First-principles data

alpha-alumina, Ag-on-Al substitution, charge +1, spin 1/2, about C1 symmetry, nucleus: O with 4 Al at 1.84 to 2.01 Å, 4.22 Å from the atom with the most spin | HSE06 | smallest-magnitude principal value of the ¹⁷O hyperfine tensor -2.59 MHz | ¹⁷O HFC principal value Aii (second largest in magnitude) -2.68 MHz | ¹⁷O principal hyperfine coupling constant (largest in magnitude) -12.2 MHz | core-polarization contribution to the ¹⁷O isotropic hyperfine coupling constant 2.47 MHz
hafnium oxide (HfO2) [Pca21], pair made of a Si-on-Hf substitution and a vacancy on the O sublattice, charge +1, spin 1/2, on the O site with 4 Hf at a mean 2.18 Å, about C1 symmetry, nucleus: O with 4 Hf at 2.12 to 2.23 Å, 2.21 Å from the atom with the most spin | HSE06 (remark: the electron may be partly the host's own) | smallest-magnitude principal value of the ¹⁷O hyperfine tensor -9.45 MHz | ¹⁷O HFC principal value Aii (second largest in magnitude) -9.61 MHz | ¹⁷O principal hyperfine coupling constant (largest in magnitude) -21.3 MHz | core-polarization contribution to the ¹⁷O isotropic hyperfine coupling constant 2.17 MHz
m-zirconia, pair made of a F-on-O substitution and a N-on-O substitution, charge -1, spin 1/2, on the O site with 4 Zr at a mean 2.21 Å and the O site with 3 Zr at a mean 2.09 Å, about C1 symmetry, nucleus: O with 4 Zr at 2.14 to 2.27 Å, 3.87 Å from the atom with the most spin | HSE06 | smallest-magnitude principal value of the ¹⁷O hyperfine tensor 2.32 MHz | ¹⁷O HFC principal value Aii (second largest in magnitude) 2.66 MHz | ¹⁷O principal hyperfine coupling constant (largest in magnitude) -7.53 MHz | core-polarization contribution to the ¹⁷O isotropic hyperfine coupling constant 2.02 MHz